hexagonal-diamond Ge, substitutional Fe impurity (FeGe), sublattice concentration 1/48 | HSE06 | substitution energy: 3.18 eV